Computed values

[LDA] Sc₃InN₄ (Cmmm): effective mass of electrons = 0.29 mₑ